## Mg2SnGeN4 (space group Pmn21)
r2SCANh results
electronic contribution to the dielectric constant: 4.86
wavenumber of the lowest optical phonon at the Γ point: 109 cm⁻¹
highest optical phonon frequency for q → 0 including the nonanalytic term: 791 cm⁻¹

## Sr2AgTaO6 (space group P21/m)
r2SCAN meta-GGA results
calculated density: 6.74 g/cm^3
decomposition energy (negative if stable): 61 meV atom⁻¹
cohesive energy: 5.60 eV atom⁻¹

## Co7 Pt6 (space group R$\bar{3}$m)
r2SCAN meta-GGA results
average volume per atom: 13 Å3/atom

## Au1 Nb2 Se6 (space group C2/m)
r2SCAN+rVV10 results
plasma frequency for light polarized along a: 0.90 eV
ω$_p$ (E ∥ b): 3.46 eV
plasma energy along the c direction: 0.96 eV
ω$_p$ (maximum over directions): 3.46 eV

## Fe1 Ga1 Mn1 (space group P4/mmm)
r2SCAN meta-GGA results
net magnetization: 1.1 μ_B/atom

## Fe5 Mn2 (space group P$\bar{1}$)
r2SCAN+DMFT at 600 K with a fixed double counting, paramagnetic, from the conductivity under 0.5 eV results
plasma energy ħω_p from σ$_1$(ω) below 0.5 eV in dynamical mean-field theory: 4.99 eV

## CuZn2AlS4 (space group I-42m)
r2SCAN, of the electrons alone, at long wavelengths results
birefringence: 0.011
index of refraction (n): 2.391

## O3 Pb1 Si1 (space group R$\bar{3}$)
perturbation theory (r2SCAN) results
high-frequency dielectric constant ε$_∞$ used in the AMSET calculation: 4.1